Calculated properties

When Pd substituting for Rh (14-fold site) in Sc3RhPt3 (space group R-3) (1 in 4) is calculated with r²SCAN, the substitution energy is -0.3 eV. We ran N12 on a substitutional tellurium impurity at the arsenic site (Te_As) (site 7 of 7) in In5Ga2As7 (space group No. 1) (1 in 14) (remark: doubtful) and found that its substitution energy is 0.4 eV. We ran GGA-PBEsol on a substitutional zirconium impurity at the aluminum site (Zr_Al) in AlB2 (space group No. 191) (1 in 18) (remark: doubtful) and found that its substitution energy is -1.9 eV. When a boron atom occupying a copper lattice site in delafossite CuScO₂ (space group No. 166) (sublattice concentration 1/13) is calculated with r²SCAN (remark: doubtful), the substitution energy is 3.1 eV. When a substitutional sulfur impurity at the arsenic site (S_As) (site 3 of 4) in In3Ga3P2As4 (space group No. 1) (1 in 8) is calculated with MS0 (remark: doubtful: it includes the strain energy of another functional's geometry), the substitution energy is 0.0 eV. We ran r²SCAN on a substitutional silicon impurity at the aluminum site (Si_Al) (next to 8 Al, 2 Sc and 2 Ti) in ScTiAl6 (space group No. 123) (1 in 24) and found that its substitution energy is 0.5 eV. When As substituting for Te (site 4 of 5) in Ge6STe5 (space group P1) (1 in 10) is calculated with N12 (remark: doubtful: it includes the strain energy of another functional's geometry), the substitution energy is 0.5 eV. We ran rev-vdW-DF2 on a substitutional vanadium impurity at the tungsten site in WOCl4 (space group No. 79) (1 in 5) and found that its substitution energy is 1.0 eV. When a substitutional sulfur impurity at the bromine site (S_Br) in Rb2PtBr2I4 (space group No. 139) (1 in 8) is calculated with GGA-PBEsol, the substitution energy is 1.9 eV. When Nb substituting for Zr in HfZrMoZn (space group P4mm) (1 in 8) is calculated with r2SCAN+SOC (remark: doubtful: it includes the strain energy of another functional's geometry), the substitution energy is 0.2 eV. When a substitutional calcium impurity at the magnesium site (Ca_Mg) in SrMg2AuGa (space group No. 107) (1 in 10) is calculated with vdW-DF-C09 (remark: doubtful: it includes the strain energy of another functional's geometry), the substitution energy is 0.1 eV. When a substitutional carbon impurity at the nitrogen site (C_N) (3-fold site) in Zr3N4 (space group No. 166) (1 in 28) is calculated with r2SCAN+D3(BJ)-ATM, the substitution energy is 3.3 eV. When a substitutional arsenic impurity at the aluminum site (As_Al) in alpha-Ti3AlC2 (1 in 8) is calculated with GGA-PBEsol, the substitution energy is -1.0 eV. We ran optB88-vdW on a substitutional molybdenum impurity at the chromium site (Mo_Cr) in L12 CrNi3 (1 in 8) (remark: doubtful: it includes the strain energy of another functional's geometry) and found that its substitution energy is -0.1 eV. When a substitutional aluminum impurity at the nickel site (Al_Ni) in half-Heusler YbNiSb (1 in 8) is calculated with optB88-vdW (remark: doubtful: it includes the strain energy of another functional's geometry), the substitution energy is 0.1 eV. When Cl substituting for Se (site 1 of 3) in Ga8Se3S5 (space group P1) (1 in 6) is calculated with r2SCAN+D3(BJ), the substitution energy is 0.8 eV. We ran HSE06+D3(BJ) on a substitutional scandium impurity at the tungsten site (Sc_W) (next to 2 S and 4 Se) in W3ReSSe7 (space group No. 1) (1 in 6) (remark: doubtful: the cell's symmetry or starting geometry may have kept it from a lower structure) and found that its substitution energy is -0.9 eV. When a substitutional phosphorus impurity at the carbon site (P_C) in Cs2MnFeC6N6 (space group No. 139) (1 in 12) is calculated with GGA-PBEsol, the substitution energy is 0.7 eV. When a substitutional selenium impurity at the sulfur site (Se_S) (site 7 of 10) in HfZr3NbS10 (space group No. 156) (1 in 30) is calculated with r2SCAN+D3(BJ), the substitution energy is 0.5 eV. When a substitutional silicon impurity at the aluminum site (Si_Al) in In5AlN5As (space group No. 156) (1 in 4) is calculated with r²SCAN (remark: doubtful), the substitution energy is 1.0 eV. When a substitutional carbon impurity at the oxygen site (C_O) (3-fold site) in SrSnO3 (space group No. 74) (1 in 18) is calculated with MACE-MPA-0 (machine-learned potential), the substitution energy is 7.8 eV. We ran r2SCAN+SOC on In substituting for Sn in AuSnSb2 (space group I-42d) (1 in 8) (remark: doubtful: it includes the strain energy of another functional's geometry) and found that its substitution energy is -0.1 eV. We ran DFT-LDA on a substitutional magnesium impurity at the gallium site (Mg_Ga) (next to 3 As and 1 P) in Ga2AlPAs2 (space group No. 5) (1 in 12) (remark: doubtful: it includes the strain energy of another functional's geometry) and found that its substitution energy is 0.6 eV. When Al substituting for Sn (next to 3 S and 3 Se) in Sn3PtS4Se4 (space group Pm) (1 in 6) is calculated with BEEF-vdW (remark: doubtful: it relaxed to a cell whose proportions differ from the given one's by over 8%), the substitution energy is -0.4 eV. When a substitutional molybdenum impurity at the chromium site (Mo_Cr) in FrCrN2 (space group No. 227) (1 in 8) is calculated with GGA-PBEsol, the substitution energy is 0.0 eV. When a substitutional sulfur impurity at the selenium site (S_Se) in chalcopyrite CuBSe2 (1 in 16) is calculated with HSE, the substitution energy is -0.4 eV. We ran HSE on Rh substituting for Ge (site 2 of 2) in Ge (space group P43212) (1 in 24) (remark: doubtful: it includes the strain energy of another functional's geometry) and found that its substitution energy is 0.9 eV. When Cd substituting for In (6-fold site) in Pd2In3 (space group P-3m1) (1 in 18) is calculated with vdW-DF-cx (remark: doubtful: it includes the strain energy of another functional's geometry), the substitution energy is 0.0 eV. When a substitutional cobalt impurity at the platinum site (Co_Pt) (site 1 of 2) in YRh2Pt (space group No. 12) (1 in 9) is calculated with SevenNet-0 (machine-learned potential), the substitution energy is 1.0 eV. When a substitutional germanium impurity at the indium site (Ge_In) in Rh3In (space group No. 139) (1 in 8) is calculated with r²SCAN, the substitution energy is 0.0 eV. When a substitutional chlorine impurity at the fluorine site (Cl_F) in cubic ScF3 (1 in 24) is calculated with r²SCAN, the substitution energy is 2.9 eV. We ran r²SCAN on a substitutional silver impurity at the platinum site (Ag_Pt) (next to 2 Co, 4 Fe, 2 Ni and 4 Pt) in Fe4Co2Pt5Ni5 (space group No. 38) (1 in 10) and found that its substitution energy is 1.3 eV.